rev-vdW-DF2 predicts that a single Nb-for-Co substitution 4.3 Å under the mixed Co–Si termination of CoSi(100) has a Nb height above the topmost atoms of the clean surface of -4.23 Å, a Nb displacement from the ideal lattice site of 0.12 Å, a shortest Nb–Si distance of 2.42 Å, a shortest Nb–Co distance of 2.68 Å, a q_Bader(Nb) of 0.75 e and a largest atomic displacement in the host lattice of 0.28 Å.